First-principles data

WC predicts that orthorhombic CuGaV$_2$ [Ama2] has a N(E) within ~0.2 eV of E$_F$ of 0.948 states/eV per atom.

SOGGA predicts that rhombohedral NS$_3$Sn [R$\bar{3}$] (uniaxial strain ∥ [11$\bar{2}$0]: -3.6%) has a N(E) within ~0.2 eV of E$_F$ of 0.228 states/eV per atom.

hybrid DFT (HSE06) gives hexagonal Hf$_3$PtSb$_2$Zr$_3$ [P$\bar{6}$2m] a N(E) within ~0.2 eV of E$_F$ of 0.400 states/eV per atom.

hybrid DFT (HSE06) gives V2PdLi [P4/mmm] a N(E) within ~0.2 eV of E$_F$ of 0.588 states/eV per atom.